Task: estimate the DFT-r2SCAN result for an In atom (bonded to 5 O; 3.10 Å from the defect) at interstitial H (charge -1; as H on metal; nearest metals Zn at 1.6 Å, In at 2.5 Å, Zn at 2.7 Å, Zn at 3.0 Å and In at 3.1 Å) in a-InGaZnO4 (low density, 4.75 g/cc) (remark: such values missed their lab check, which had only other elements; a learned potential made the glass; usually not the lowest form at this charge; includes a lasting rearrangement of the glass).
Answer: quadrupole coupling C_Q of ¹¹⁵In -150 MHz and field-gradient asymmetry η 0.42

Task: estimate the DFT-r2SCAN result for an In atom (bonded to 6 O; 3.28 Å from the defect) at an O vacancy (charge +2; the missing O was bonded to 3 In and 1 Zn; nearest metals In at 2.1 Å, Zn at 2.1 Å, In at 2.3 Å, In at 2.7 Å and In at 3.3 Å) in amorphous phase of In-Ga-Zn-O with 2:1:2 cation stoichiometry (remark: such values missed their lab check, which had only other elements; a learned potential made the glass).
Answer: quadrupole coupling C_Q of ¹¹⁵In -233 MHz and field-gradient asymmetry η 0.79

Task: estimate the DFT-r2SCAN result for an In atom (bonded to 4 O at 2.06 to 2.13 Å) in a-InGaO (In:Ga = 3:1) (melt-quench model no. 1, without defects) (remark: such values missed their lab check, which had only other elements; a learned potential made the glass).
Answer: quadrupole coupling C_Q of ¹¹⁵In -185 MHz and field-gradient asymmetry η 0.73

Q: What does HSE06 on r2SCAN geometries give for an In atom (neighbours O at 2.05, 2.14 and 2.15 Å; H at 1.80 and 2.18 Å; nearest metal Zn at 3.25 Å; 1.8 Å from the defect) at an O vacancy holding two H (charge 0; as two H on metals; the missing O was bonded to 2 In and 1 Ga; nearest metals In at 1.8 Å, Ga at 2.1 Å, In at 2.4 Å, Ga at 3.1 Å and Zn at 3.4 Å) in amorphous phase of In-Ga-Zn-O with 3:1:2 cation stoichiometry (remark: such values missed their lab check, which had only other elements; a learned potential made the glass; includes a lasting rearrangement of the glass)?
A: The quadrupole coupling C_Q of ¹¹⁵In is -244 MHz and the field-gradient asymmetry η is 0.45.

Task: estimate the HSE06 on r2SCAN geometries result for an In atom (bonded to 6 O; to 5 O without the defect; 2.72 Å from the defect) at interstitial H (charge +1; as a hydroxyl; nearest metals In at 2.7 Å, In at 2.7 Å, In at 2.8 Å, In at 3.0 Å and In at 3.1 Å) in amorphous phase of In-Ga-Zn-O with 4:1:1 cation stoichiometry (remark: such values missed their lab check, which had only other elements; a learned potential made the glass; the structure isn't a minimum in HSE06; includes a lasting rearrangement of the glass; the sign means little, as η is near 1).
Answer: quadrupole coupling C_Q of ¹¹⁵In -104 MHz

Task: estimate the DFT-r2SCAN result for an In atom (bonded to 6 O at 2.13 to 2.30 Å) in amorphous In2O3 (defect-free, quenched sample 1) (remark: such values missed their lab check, which had only other elements; a learned potential made the glass).
Answer: quadrupole coupling C_Q of ¹¹⁵In 104 MHz and field-gradient asymmetry η 0.50

Task: estimate the DFT-r2SCAN result for an In atom (bonded to 6 O; 3.94 Å from the defect) at an O vacancy holding two H (charge 0; as two H on metals; the missing O was bonded to 4 In; nearest metals In at 1.9 Å, In at 2.4 Å, In at 2.6 Å, In at 3.5 Å and In at 3.6 Å) in amorphous phase of In-Ga-Zn-O with 2:1:1 cation stoichiometry (remark: such values missed their lab check, which had only other elements; a learned potential made the glass; includes a lasting rearrangement of the glass).
Answer: quadrupole coupling C_Q of ¹¹⁵In -155 MHz and field-gradient asymmetry η 0.44

Task: estimate the HSE06 on r2SCAN geometries result for an In atom (bonded to 5 O and 1 H; to 6 O without the defect; 2.15 Å from the defect) at an O vacancy holding two H (charge +2; as one H on metal and a hydroxyl; the missing O was bonded to 3 In and 1 Zn; nearest metals Zn at 1.9 Å, In at 2.2 Å, In at 2.2 Å, In at 2.7 Å and Zn at 3.3 Å) in a-InZnO (In:Zn = 1:1) (remark: such values missed their lab check, which had only other elements; a learned potential made the glass; the structure isn't a minimum in HSE06).
Answer: quadrupole coupling C_Q of ¹¹⁵In -144 MHz

Task: estimate the LAK on r2SCAN geometries result for an In atom (neighbours O at 2.13, 2.14, 2.18, 2.22 and 2.29 Å; H at 1.91 Å; nearest metal Zn at 3.09 Å; 1.91 Å from the defect) at an O vacancy holding one H (charge +1; as H on metal; the missing O was bonded to 3 In; nearest metals In at 2.0 Å, In at 2.1 Å, In at 2.2 Å, In at 3.2 Å and Ga at 3.6 Å) in amorphous phase of In-Ga-Zn-O with 3:1:1 cation stoichiometry (remark: such values missed their lab check, which had only other elements; a learned potential made the glass).
Answer: quadrupole coupling C_Q of ¹¹⁵In -172 MHz and field-gradient asymmetry η 0.44

Task: estimate the DFT-r2SCAN result for an In atom (bonded to 6 O at 2.05 to 2.27 Å) in amorphous phase of In-Ga-Zn-O with 10:1:1 cation stoichiometry (melt-quench model no. 2, without defects) (remark: such values missed their lab check, which had only other elements; a learned potential made the glass).
Answer: quadrupole coupling C_Q of ¹¹⁵In 106 MHz and field-gradient asymmetry η 0.14

Q: What does LAK on r2SCAN geometries give for an In atom (with a share of the trapped electrons; neighbours O at 2.12, 2.20, 2.21, 2.23 and 2.29 Å; nearest metal In at 2.81 Å; 2.09 Å from the defect) at an O vacancy (charge 0; the missing O was bonded to 3 In; nearest metals In at 1.5 Å, In at 2.1 Å, In at 2.5 Å, Zn at 2.8 Å and Zn at 3.3 Å) in amorphous phase of In-Ga-Zn-O with 4:2:3 cation stoichiometry (remark: such values missed their lab check, which had only other elements; a learned potential made the glass; the sign means little, as η is near 1)?
A: The quadrupole coupling C_Q of ¹¹⁵In is 88 MHz and the field-gradient asymmetry η is 0.71.